We ran r2SCAN+rVV10 on MgCp2 adsorbed on fluorinated wurtzite ZnO(10-10), with 11.9 F per nm² (coverage 0.75 per nm², intact) (remark: partly dissociated, with a bond stretched by over 18%; the gap nearly closes, so it's sensitive to the cell and method; the surface is metastable, as it has a lower form; a bond of the surface opens) and found that its shortest bond from adsorbate C to surface Zn is 2.10 Å, its shortest bond from adsorbate Mg to surface F is 2.01 Å, its largest change in Mg-C bond length on adsorption is 1.539 Å and its largest change in C-C bond length on adsorption is 0.032 Å.